crystal & space group & method & result \\
\hline
TlInS & Cmcm & PET-MAD-S 1.6 (machine-learned potential) & shear modulus (VRH average) 14.77 GPa; Young's modulus E in the Hill approximation 37.83 GPa; ν_H 0.281; aggregate compressional wave velocity V_P 2.629 km s⁻¹; polycrystalline shear wave velocity 1.450 km s⁻¹; elastic-constant Debye temperature T_D 159.0 K \\
Mg4ZrSnO8 & P2/m & MACE-MPA-0 (machine-learned potential) & shear modulus (VRH average) 73.73 GPa; Young's modulus E in the Hill approximation 187.8 GPa; Γ-point frequency of the computational cell's topmost phonon branch 666.0 cm-1; enthalpy of mixing ΔH_mix from the Pbam end members Mg2ZrO4 and Mg2SnO4 1.193 meV atom⁻¹; ν_H 0.274; aggregate compressional wave velocity V_P 7.345 km s⁻¹ \\
CaHfNb2B8 & Immm & PET-OMat-S (machine-learned potential) & shear modulus (VRH average) 203.1 GPa; Young's modulus E in the Hill approximation 468.8 GPa; ν_H 0.154; aggregate compressional wave velocity V_P 8.543 km s⁻¹; polycrystalline shear wave velocity 5.463 km s⁻¹; elastic-constant Debye temperature T_D 830.1 K \\
MgZrMn4 & F-43m & MACE-MPA-0 (machine-learned potential) & shear modulus (VRH average) 56.86 GPa; Young's modulus E in the Hill approximation 150.3 GPa; second-order elastic constant C11 213.0 GPa; second-order elastic constant C12 104.6 GPa; second-order elastic constant C44 58.69 GPa; ν_H 0.322 \\
Hf3SnO8 & P-43m & PBEsol & shear modulus (VRH average) 58.24 GPa; Young's modulus E in the Hill approximation 161.6 GPa; second-order elastic constant C11 390.5 GPa; second-order elastic constant C12 163.2 GPa; second-order elastic constant C44 35.92 GPa \\
MgNi2Si2 & I4/mmm & PET-OMat-S (machine-learned potential) & shear modulus (VRH average) 23.21 GPa; Young's modulus E in the Hill approximation 65.48 GPa; second-order elastic constant C11 178.8 GPa; second-order elastic constant C12 65.53 GPa; second-order elastic constant C13 106.8 GPa; second-order elastic constant C33 204.0 GPa \\
Ba2GaTaO6 & P4/mmm & PET-OMAD-S (machine-learned potential) & shear modulus (VRH average) 97.01 GPa; Young's modulus E in the Hill approximation 240.2 GPa; second-order elastic constant C11 312.8 GPa; second-order elastic constant C12 97.13 GPa; second-order elastic constant C13 95.32 GPa; second-order elastic constant C33 203.1 GPa \\
Ga4S4TeSe & Imm2 & MACE-MPA-0+D3(BJ) (machine-learned potential) & shear modulus (VRH average) 19.05 GPa; Young's modulus E in the Hill approximation 47.04 GPa; ν_H 0.234; aggregate compressional wave velocity V_P 3.667 km s⁻¹; polycrystalline shear wave velocity 2.160 km s⁻¹; elastic-constant Debye temperature T_D 243.9 K \\
Ru4Zn3NiP4 & P-43m & PBEsol & shear modulus (VRH average) 46.30 GPa; Young's modulus E in the Hill approximation 128.6 GPa; second-order elastic constant C11 260.0 GPa; second-order elastic constant C12 160.4 GPa; second-order elastic constant C44 44.09 GPa; ν_H 0.389 \\
Cd2GeSiSb4 & I-4 & PET-MAD-S 1.6 (machine-learned potential) & shear modulus (VRH average) 23.18 GPa; Young's modulus E in the Hill approximation 59.83 GPa; second-order elastic constant C11 70.16 GPa; second-order elastic constant C12 37.29 GPa; second-order elastic constant C13 37.39 GPa; second-order elastic constant C33 64.22 GPa \\
Zn2ZrO4 & Imma & rigid-ion Morse (force field) & shear modulus (VRH average) 68.14 GPa; Young's modulus E in the Hill approximation 179.2 GPa; ν_H 0.315; aggregate compressional wave velocity V_P 6.586 km s⁻¹; polycrystalline shear wave velocity 3.426 km s⁻¹; elastic-constant Debye temperature T_D 503.0 K \\
KCO3 & R-3c & HISS & shear modulus (VRH average) 5.64 GPa; Young's modulus E in the Hill approximation 15.24 GPa; second-order elastic constant C11 30.44 GPa; second-order elastic constant C12 13.10 GPa; second-order elastic constant C13 13.94 GPa; second-order elastic constant C33 17.48 GPa \\
TiRuPdPt & Pmmm & MACE-MPA-0 (machine-learned potential) & shear modulus (VRH average) 106.2 GPa; Young's modulus E in the Hill approximation 274.0 GPa; ν_H 0.289; aggregate compressional wave velocity V_P 5.337 km s⁻¹; polycrystalline shear wave velocity 2.905 km s⁻¹; elastic-constant Debye temperature T_D 392.5 K \\
ZrPt3S8 & P-3m1 & PET-OMat-S+D3(BJ) (machine-learned potential) & shear modulus (VRH average) 24.70 GPa; Young's modulus E in the Hill approximation 62.84 GPa; second-order elastic constant C11 139.1 GPa; second-order elastic constant C12 48.62 GPa; second-order elastic constant C13 29.13 GPa; second-order elastic constant C33 33.91 GPa \\
Ca2Rh & I4/mcm & PET-OMat-S (machine-learned potential) & shear modulus (VRH average) 19.29 GPa; Young's modulus E in the Hill approximation 50.35 GPa; second-order elastic constant C11 73.34 GPa; second-order elastic constant C12 35.95 GPa; second-order elastic constant C13 21.65 GPa; second-order elastic constant C33 82.06 GPa \\
K2Mg3PbP4 & C222 & PBEsol & shear modulus (VRH average) 9.52 GPa; Young's modulus E in the Hill approximation 25.28 GPa; ν_H 0.327; aggregate compressional wave velocity V_P 3.448 km s⁻¹; polycrystalline shear wave velocity 1.746 km s⁻¹ \\